First-principles data

Cd3SSe2 [I4/mmm]
functional: DFT (PBEsol)
volume: 21.6 Å³/atom

GaN3Sc2 [P-3m1]
functional: DFT (PBE)
volume: 10.9 Å³/atom